* Al4GeO8 (C2/m): the RPA on the volume (on r2SCAN's orbitals) RPA equilibrium volume 9.97 Å³ per atom